Relaxed structures from a DFT study of a neutral Al atom on Ge's site in clean Ge(111)-2×2 with adatoms

They can include metastable forms and reference structures, such as a clean host or a free molecule. Learned potentials proposed many of the starting structures, and made any amorphous part.

A slab (AlGe122H12, net moment 1 μB), relaxed in r2SCAN+rVV10 with the first 36 atoms held:
135
Lattice="13.8573 0 0 6.9286 12.0007 0 0 0 30" pbc="T T F"
H 4.619 0 6
H 11.548 0 6
H 1.155 2 6
H 8.083 2 6
H 4.619 4 6
H 11.548 4 6
H 8.083 6 6
H 15.012 6 6
H 4.619 8.001 6
H 11.548 8.001 6
H 8.083 10.001 6
H 15.012 10.001 6
Ge 4.619 0 7.54
Ge 11.548 0 7.54
Ge 1.155 2 7.54
Ge 8.083 2 7.54
Ge 4.619 4 7.54
Ge 11.548 4 7.54
Ge 8.083 6 7.54
Ge 15.012 6 7.54
Ge 4.619 8.001 7.54
Ge 11.548 8.001 7.54
Ge 8.083 10.001 7.54
Ge 15.012 10.001 7.54
Ge 0 0 8.357
Ge 6.929 0 8.357
Ge 3.464 2 8.357
Ge 10.393 2 8.357
Ge 6.929 4 8.357
Ge 13.857 4 8.357
Ge 3.464 6 8.357
Ge 10.393 6 8.357
Ge 6.929 8.001 8.357
Ge 13.857 8.001 8.357
Ge 10.393 10.001 8.357
Ge 17.322 10.001 8.357
Ge 13.858 0.014 10.794
Ge 3.46 2 10.794
Ge 10.381 2.018 10.795
Ge 6.954 4.009 10.784
Ge 13.857 3.993 10.794
Ge 3.471 6 10.806
Ge 10.374 5.983 10.784
Ge 6.935 7.991 10.794
Ge 13.859 8.003 10.794
Ge 10.39 9.996 10.806
Ge 17.309 10.006 10.794
Ge 13.863 11.996 10.794
Ge 2.309 0.001 11.623
Ge 9.24 0.007 11.629
Ge 5.78 2.007 11.566
Ge 12.693 2.002 11.628
Ge 2.308 3.999 11.623
Ge 9.238 4.001 11.645
Ge 5.783 5.993 11.63
Ge 12.693 5.998 11.568
Ge 9.241 7.99 11.628
Ge 16.167 8 11.621
Ge 5.774 10 11.56
Ge 12.705 10 11.623
Ge 5.781 1.98 14
Ge 12.716 5.985 14.002
Ge 19.627 10.008 13.991
Ge 2.303 0.007 14.082
Ge 12.719 2.016 14.091
Ge 2.312 3.992 14.083
Al 9.235 4.01 14.095
Ge 5.793 6.021 14.094
Ge 9.215 7.998 14.091
Ge 16.165 8.004 14.079
Ge 12.709 9.992 14.083
Ge 16.143 11.988 14.093
Ge 4.626 0.016 14.842
Ge 8.054 1.999 14.846
Ge 4.647 3.974 14.835
Ge 14.995 6.002 14.849
Ge 11.558 7.963 14.842
Ge 18.485 8.034 14.847
Ge 8.05 10.011 14.846
Ge 18.485 11.985 14.843
Ge 1.161 1.996 14.924
Ge 11.563 4.027 14.854
Ge 8.088 6.001 14.935
Ge 15.013 9.985 14.924
Ge 4.657 0.065 17.303
Ge 7.995 1.986 17.295
Ge 4.661 3.937 17.295
Ge 11.611 4.081 17.302
Ge 14.924 6 17.309
Ge 11.589 7.922 17.302
Ge 18.519 8.083 17.307
Ge 7.99 10.006 17.307
Ge 18.515 11.933 17.303
Ge 14.992 2.005 17.398
Ge 8.08 6.044 17.394
Ge 15.018 9.986 17.399
Ge 10.394 2.01 17.73
Ge 17.321 6.007 17.736
Ge 10.387 9.992 17.736
Ge 3.448 2.002 18.216
Ge 6.945 4.02 18.207
Ge 13.864 11.984 18.234
Ge 13.855 0.008 18.263
Ge 13.862 3.999 18.28
Ge 10.383 5.996 18.255
Ge 6.924 8.008 18.282
Ge 13.857 8.004 18.263
Ge 17.316 10.006 18.263
Ge 10.402 2.018 20.138
Ge 17.304 6.034 20.141
Ge 10.377 10.007 20.141
Ge 6.92 0.009 20.737
Ge 3.469 2.012 20.723
Ge 6.919 4.007 20.715
Ge 13.76 4.156 20.78
Ge 10.567 6.025 20.759
Ge 13.771 7.849 20.767
Ge 6.84 8.18 20.78
Ge 17.496 10.004 20.768
Ge 20.678 11.863 20.767
Ge 9.337 0.102 21.325
Ge 12.598 2.009 21.307
Ge 9.334 3.924 21.322
Ge 16.196 4.143 21.329
Ge 5.642 6.055 21.323
Ge 16.211 7.928 21.307
Ge 9.282 8.096 21.303
Ge 12.566 9.962 21.331
Ge 9.258 11.88 21.326
Ge 5.773 2.011 21.484
Ge 12.696 6.009 22.037
Ge 19.623 10.018 22.049
Ge 10.409 2.01 22.769
Ge 17.315 6.027 22.769
Ge 10.374 9.985 22.769
